r²SCAN gives Pt2Si in P-62m a NN Pt–Si separation of 2.36 Å. r²SCAN+U gives Ba2MnF6 in I4/mmm a NN Mn–F separation of 2.05 Å and a NN Ba–F separation of 2.60 Å. r²SCAN predicts that FePt6Ga in P4/mmm has a NN Fe–Pt separation of 2.74 Å, a NN Pt–Pt separation of 2.74 Å and a NN Pt–Ga separation of 2.75 Å. r²SCAN predicts that Ba3Rh2MoO9 in P63/mmc has a NN Mo–O separation of 1.92 Å, a NN Rh–O separation of 2.02 Å and a NN Ba–O separation of 2.83 Å. r²SCAN gives CaPt2Ge2 in P4/nmm a NN Pt–Ge separation of 2.46 Å and a NN Ca–Pt separation of 3.28 Å. r²SCAN gives α-DyAl3 a NN Al–Al separation of 2.74 Å and a NN Dy–Al separation of 2.96 Å. r²SCAN gives La3NiAl in P42/mnm a NN Ni–Ni separation of 2.56 Å, a NN La–Ni separation of 2.64 Å and a NN Ni–Al separation of 2.81 Å. r²SCAN predicts that SrZn3Ge2 in C2/m has a NN Zn–Ge separation of 2.49 Å and a NN Sr–Ge separation of 3.23 Å. r²SCAN gives Li6Gd2UN6 in P-31m a NN Li–N separation of 2.07 Å, a NN U–N separation of 2.23 Å and a NN Gd–N separation of 2.44 Å. r²SCAN predicts that Sc3MgIn in Cmcm has a NN Sc–In separation of 3.07 Å and a NN Sc–Mg separation of 3.08 Å. r²SCAN+rVV10 gives TlBaTeBr in R-3m a NN Ba–Br separation of 3.20 Å and a NN Tl–Te separation of 3.33 Å. r²SCAN predicts that SrAuGa2Ge in Imm2 has a NN Au–Ga separation of 2.54 Å, a NN Au–Ge separation of 2.64 Å and a NN Sr–Ga separation of 3.38 Å. r²SCAN gives Ta2IrSi2 in C2/m a NN Si–Si separation of 2.33 Å, a NN Ir–Si separation of 2.34 Å and a NN Ta–Si separation of 2.62 Å. r²SCAN predicts that Sc4Rh2AuIn in R-3m has a NN Sc–Au separation of 2.80 Å, a NN Sc–Rh separation of 2.84 Å and a NN Sc–In separation of 2.93 Å. r²SCAN gives Y2Pd3ZnGe4 in P-4m2 a NN Pd–Ge separation of 2.43 Å, a NN Zn–Ge separation of 2.55 Å and a NN Y–Ge separation of 3.10 Å. r²SCAN+rVV10 gives C10H19Cl2N5O2 in P21 a NN H–N separation of 1.02 Å, a NN C–H separation of 1.08 Å, a NN C–O separation of 1.23 Å, a NN C–C separation of 1.37 Å and a NN H–Cl separation of 2.02 Å. r²SCAN predicts that ZnGeAsP in R3m has a NN Ge–P separation of 2.27 Å, a NN Zn–P separation of 2.32 Å and a NN Ge–As separation of 2.50 Å. r²SCAN predicts that La2PdCu in P21/m has a NN Pd–Cu separation of 2.86 Å and a NN La–Cu separation of 3.05 Å. r²SCAN+U predicts that MnAs3O9 in C2221 has a NN As–O separation of 1.64 Å and a NN Mn–O separation of 1.96 Å. r²SCAN predicts that AgZn3 in Pmmn has a NN Zn–Zn separation of 2.69 Å and a NN Ag–Zn separation of 2.73 Å. r²SCAN predicts that Ti2AuZn in P4/mmm has a NN Ti–Au separation of 2.83 Å and a NN Ti–Zn separation of 2.83 Å. r²SCAN+U gives Na2MnPd2O6 in C2/m a NN Pd–O separation of 2.01 Å, a NN Mn–O separation of 2.10 Å and a NN Na–O separation of 2.36 Å. r²SCAN gives Sr6Zn5Al in Cmmm a NN Sr–Zn separation of 3.32 Å and a NN Sr–Al separation of 3.39 Å. r²SCAN+rVV10 predicts that Cs2NaRhBr6 in P-3m1 has a NN Rh–Br separation of 2.52 Å, a NN Na–Br separation of 2.83 Å and a NN Cs–Br separation of 3.74 Å. r²SCAN+rVV10 gives NbOI2Br in C2 a NN Nb–O separation of 1.81 Å, a NN Nb–I separation of 2.66 Å and a NN Nb–Br separation of 2.69 Å. r²SCAN predicts that Y4Se3S in Pm-3m has a NN Y–S separation of 2.85 Å and a NN Y–Se separation of 2.85 Å. r²SCAN+rVV10 predicts that Tl2MgHgCl6 in P21/c has a NN Mg–Cl separation of 2.49 Å, a NN Hg–Cl separation of 2.63 Å and a NN Tl–Cl separation of 3.19 Å. r²SCAN predicts that V2WMo in Fm-3m has a NN V–Mo separation of 2.65 Å and a NN V–W separation of 2.65 Å. r²SCAN gives Rh6IrPt in P4/mmm a NN Rh–Ir separation of 2.68 Å, a NN Rh–Rh separation of 2.68 Å and a NN Rh–Pt separation of 2.70 Å. r²SCAN gives Hf5NbC5 in C2/m a NN Hf–C separation of 2.21 Å and a NN Nb–C separation of 2.29 Å. r²SCAN+U gives Mg30ZnCoO32 in P4/mmm a NN Mg–O separation of 2.08 Å, a NN Zn–O separation of 2.10 Å and a NN Co–O separation of 2.11 Å. r²SCAN predicts that ZrNiCuAl in P-3m1 has a NN Ni–Al separation of 2.48 Å, a NN Cu–Al separation of 2.49 Å and a NN Zr–Ni separation of 2.60 Å.